At the HSE06-D3(BJ)//r²SCAN+rVV10 with a CCSD(T) cluster correction level, the etch step (*O)SiF3 + F(g) → *O• + SiF4(g) (F• breaking the last Si-O back bond, from the Si side; once the site has reacted with 1 HF) on low quartz SiO2(0001) with 9.7 F per square nanometre (1.44 nm² slab cell) (remark: not checked against measurements) shows an adsorption energy before reaction (negative if bound) of 0.04 eV, a reaction energy at infinite separation of both reactants and products of -0.45 eV, an energy of reaction from the isolated reactants to the adsorbed products, without desorption of -0.82 eV and a product desorption energy of 0.38 eV. According to RPBE//r²SCAN+rVV10, the reaction Ge-H* + AlCl3 → Ge-Cl* + AlHCl2 (ligand's swap with surface hydrogen) on Ge(100)-(2×1), with one H on each dimer atom (1.28 nm² cell) (remark: not checked against measurements) has an adsorption energy before reaction (negative if bound) of 0.04 eV, an E_rxn (separated products vs. separated reactants) of 0.69 eV, an energy of reaction from isolated reactants to adsorbed products, before any product desorbs of 0.59 eV and a desorption energy of the gaseous product of 0.10 eV.